DFT results

Q: What does PBEsol give for a Fe dopant on a Si site (Fe_Si) (site 1 of 3) in orthorhombic barium silicide (1 out of 32)?
A: The ΔE_sub is 2.87 eV.

Task: estimate the BLYP result for a neutral Si-on-Sn antisite defect (Si_Sn) (site 1 of 2) in SnSi6 in #8 (42-site supercell).
Answer: computed E_LUMO − E_HOMO 0.111 eV